Computed values

| compound | space group | method | result |
|---|---|---|---|
| HfTaPd6 | P63/mmc | DFT (r2SCAN) | average net Bader charge per Hf atom 1.85 e; average net Bader charge per Ta atom 1.58 e; average net Bader charge per Pd atom -0.57 e |
| PdPtTe3 | R-3m, #166 | r2SCAN+rVV10 | total DOS at the Fermi energy calculated with SOC 0.32 per eV per atom |
| C9H6Br3N | P-1 | DFT (r2SCAN) | bandgap (r2SCAN, SOC not included) 3.10 eV |
| NaPbLaCl6 | P-31c, #163 | r2SCAN+rVV10 | E_f -2.15 eV atom⁻¹ |
| Li2NiP2 | P4/mbm, #127 | DFT (r2SCAN) | mean interband ε″ (800–2500 nm) 3.6 |
| C20H20CuN10O8 | P-1, #2 | r2SCAN+rVV10 | E_f -0.15 eV atom⁻¹ |
| Al2CO | I-42d, #122 | DFT (r2SCAN) | principal EFG component Vzz at the O site 1.51 ×10²¹ V/m²; EFG asymmetry parameter η at the O site 0.00; absolute value of eQV_zz/h at the oxygen nucleus 0.935 MHz; O NQR frequency ν_NQR (highest line) 0.281 MHz |
| Rb2Sn2O3 | R-3m | DFT (r2SCAN) | me* (DOS) 0.79 m₀; effective density of states in the conduction band at 300 K 1.8e+19 cm⁻³; energy separation between the two lowest conduction bands 0.00 eV; effective mass of holes 0.28 m₀; valence-band density-of-states effective mass 0.26 m₀; VB effective density of states at 300 K 3.4e+18 cm⁻³ |
| InTi3Se6 | R-3, #148 | r2SCAN+rVV10 | E_f -1.17 eV atom⁻¹ |
| Th3Ni3Sn4 | I-43d | DFT (r2SCAN) | thorium 6d occupation number per atom 3.0; occupied Th 6d band center relative to the Fermi level -2.35 eV; thorium 5f occupation number per atom 0.5; occupied Th 5f band center relative to the Fermi level -1.43 eV; nickel 3d occupation number per atom 8.9; occupied Ni 3d band center relative to the Fermi level -1.80 eV |
| Li3ReH8 | I-42m, #121 | DFT (r2SCAN) | dNN(Re–H) 1.69 Å; dNN(Li–H) 1.93 Å |
| LaIr2Zn9 | I41/amd, #141 | DFT (r2SCAN) | ε2^inter(3 eV) 12; ε2^inter(5 eV) 6.4 |
| HgP2 | P43212, #96 | r2SCAN shifted to the HSE06 gap | theoretical absorption onset relative to the band gap 0.17 eV; direct-transition absorption onset at α = 10 × 10⁴ cm⁻¹ 2.28 eV; direct contribution to the absorption coefficient at 589 nm 1.7 per μm; ideal PCE at 0.5 μm absorber thickness (direct transitions only) 20.8 % |
| Si2ON2 | Cmc21, #36 | DFT (r2SCAN) | silicon 3p occupation number per atom 1.0; centre of gravity of the occupied Si 3p states with respect to the top of the valence band -5.08 eV; oxygen 2p occupation number per atom 5.2; centre of gravity of the occupied O 2p states with respect to the top of the valence band -3.97 eV; nitrogen 2p occupation number per atom 4.6; centre of gravity of the occupied N 2p states with respect to the top of the valence band -3.52 eV |
| Fe4Ni7Rh | P-1 | DFT (r2SCAN) | Fe 3d PDOS at EF (states/eV/Fe atom) 0.59; Ni 3d PDOS at EF (states/eV/Ni atom) 0.56; Rh 4d PDOS at EF (states/eV/Rh atom) 0.46 |
| Sr3Pd4Ge4 | Immm, #71 | DFT (r2SCAN) | volume 22.0 A^3/atom |
| Li4Dy3TmS8 | R-3m, #166 | DFT (r2SCAN) | E_f -2.13 eV atom⁻¹ |
| Ho2Ru3Ge5 | Ibam, #72 | DFT (r2SCAN) | Re(ε) at 633 nm 11; imaginary part of the relative permittivity at 633 nm 15 |
| Mg2SiO4 | Fddd, #70 | DFT (r2SCAN) | a-axis hole mass mh,a 2.5 m₀; mh* along b 4.0 m₀; hole effective mass along c 4.3 m₀ |
| La5B2N6 | C2/m, #12 | DFT (r2SCAN) | nitrogen 2p occupation number per atom 4.0; occupied N 2p band center relative to the Fermi level -3.01 eV |
| Al3H7S | P3m1, #156 | r2SCAN+rVV10 | aluminum 3p occupation number per atom 1.7; hydrogen 1s occupation number per atom 1.2; centre of gravity of the occupied H 1s states with respect to the top of the valence band -2.97 eV; sulfur 3p occupation number per atom 4.8; centre of gravity of the occupied S 3p states with respect to the top of the valence band -1.15 eV |
| Li2USn3Se6 | C2/m, #12 | r2SCAN+rVV10 | me* (DOS) 11 m₀; effective density of states in the conduction band at 300 K 8.8e+20 cm⁻³; ΔE to next CB (same spin) 0.00 eV; effective mass of holes 0.46 m₀; valence-band density-of-states effective mass 0.45 m₀; VB effective density of states at 300 K 7.7e+18 cm⁻³ |
| BaNb2O3(AsO4)2 | R-3m, #166 | DFT (r2SCAN) | absolute value of eQV_zz/h at the niobium nucleus 7.17 MHz; Nb NQR frequency ν_NQR (highest line) 1.19 MHz; principal EFG component Vzz at the As site -8.84 ×10²¹ V/m²; EFG asymmetry parameter η at the As site 0.00; absolute value of eQV_zz/h at the arsenic nucleus 66.5 MHz; As NQR frequency ν_NQR (highest line) 33.2 MHz |
| CuFe2(AsO4)2(OH)2 | P-1, #2 | r2SCAN+U | theoretical smallest direct gap 2.65 eV |
| LaSc2Ag2Sn2 | R-3m, #166 | DFT (r2SCAN) | shear modulus 40.3 GPa; tensile modulus 101 GPa; Poisson's coefficient ν 0.25; crystal density 6.74 g/cm³; K 67.2 GPa; Ranganathan–Ostoja-Starzewski anisotropy index 0.92 |
| EuAgScS3 | C2/m, #12 | DFT (r2SCAN) | E_f -1.75 eV atom⁻¹ |
| La2RuAuN | P4/mmm | hybrid DFT (HSE06) | theoretical VBM–CBM gap 0.00 eV |
| Y4CoGa12 | Im-3m, #229 | DFT (r2SCAN) | reflectance at 450 nm 63 %; reflectance at 550 nm 60 %; reflectance at 633 nm 60 %; reflectance at 650 nm 60 % |
| Sr3Mn2AmO8 | Amm2, #38 | hybrid DFT (HSE06) | magnitude of the largest Am magnetic moment within atomic spheres 5.45 μB; magnitude of the largest Mn magnetic moment within atomic spheres 3.08 μB |
| CsSrBiBr6 | P312, #149 | r2SCAN + SOC | spin-splitting energy ΔE (VB) 52 meV; spin splitting ΔCB 260 meV |
| C12H10Cl2Cu2N2 | P21/c, #14 | r2SCAN+rVV10 | formation energy relative to the convex hull 240 meV/atom; cohesive energy 4.96 eV atom⁻¹; crystal density 2.19 g/cm³ |
| Cs5Tl9 | P-62m, #189 | DFT (r2SCAN) | mean Bader basin volume V_Bader of Cs 46.2 Å3; mean Bader basin volume V_Bader of Tl 41.1 Å3 |